Calculated properties

Within r2SCAN on HSE06 geometries, a Mn-on-Ga substitution in wurtzite gallium(III) nitride (space group P6$_3$mc) (charge +2, spin 1, about C3v symmetry, nucleus: Ga with 4 N at 1.92 to 2.05 Å, 3.21 Å from the atom with the most spin, mean of 9 alike) (remark: the isotropic part lacks core polarization; in a test radical the isotropic part was over 25% off the all-electron value) is found to have a ⁶⁹Ga isotropic hyperfine coupling of 26.6 MHz and an axial hyperfine coupling constant b of ⁶⁹Ga (with A∥ = a + 2b) of 2.12 MHz.

Within r2SCAN on HSE06 geometries, a Mn-on-Ga substitution in monoclinic gallia (charge 0, spin 2, on the Ga site with 6 O at a mean 2.00 Å, about C1 symmetry, nucleus: Ga with 4 O at 1.83 to 1.87 Å, 3.28 Å from the atom with the most spin, mean of 2 alike) (remark: the isotropic part lacks core polarization; in a test radical the isotropic part was over 25% off the all-electron value) is found to have a ⁶⁹Ga isotropic hyperfine coupling of 8.50 MHz and an axial hyperfine coupling constant b of ⁶⁹Ga (with A∥ = a + 2b) of 0.72 MHz.

Within r2SCAN on HSE06 geometries, a Ga-on-Si substitution adjacent to a N-on-O substitution in quartz (silicon dioxide) (space group P3$_2$21) (charge +1, spin 1/2, about C1 symmetry, nucleus: Ga with 3 O at 1.74 to 2.06 Å and 1 N at 1.95 Å, part of the defect, 1.95 Å from the atom with the most spin) (remark: the isotropic part lacks core polarization; in a test radical the isotropic part was over 25% off the all-electron value) is found to have a ⁶⁹Ga isotropic hyperfine coupling of -113 MHz and an axial hyperfine coupling constant b of ⁶⁹Ga (with A∥ = a + 2b) of -3.18 MHz.

A Li-on-Zn substitution adjacent to a N-on-O substitution in monoclinic indium gallium zinc oxide (space group P2/m) (Ga and Zn ordered in rows, charge +3, spin 1/2, on the O site with 2 Ga and 2 Zn at a mean 1.99 Å, about C1 symmetry, nucleus: Ga with 5 O at 1.86 to 2.12 Å, 3.25 Å from the atom with the most spin) was studied in HSE06 (remark: the isotropic part lacks core polarization), where its ⁶⁹Ga isotropic hyperfine coupling equals 26.9 MHz and its axial hyperfine coupling constant b of ⁶⁹Ga (with A∥ = a + 2b) equals 2.93 MHz.

A Ga vacancy defect in 3C-gallium(III) phosphide (charge -1, spin 1, about C3v symmetry, nucleus: Ga with 4 P at 2.36 to 2.39 Å, 2.36 Å from the atom with the most spin, mean of 6 alike) was studied in PBEsol on HSE06 geometries (remark: the isotropic part lacks core polarization), where its ⁶⁹Ga isotropic hyperfine coupling equals -2.67 MHz and its axial hyperfine coupling constant b of ⁶⁹Ga (with A∥ = a + 2b) equals 2.68 MHz.

Within r2SCAN on HSE06 geometries, an As vacancy defect in zinc-blende gallium(III) arsenide (space group F$\bar{4}$3m) (charge 0, spin 1/2, about Cs symmetry, nucleus: Ga with 4 As at 2.45 to 2.46 Å, 4.14 Å from the atom with the most spin, mean of 2 alike) (remark: this charge is never the stable one; the isotropic part lacks core polarization; in a test radical the isotropic part was over 25% off the all-electron value) is found to have a ⁶⁹Ga isotropic hyperfine coupling of 142 MHz and an axial hyperfine coupling constant b of ⁶⁹Ga (with A∥ = a + 2b) of 6.58 MHz.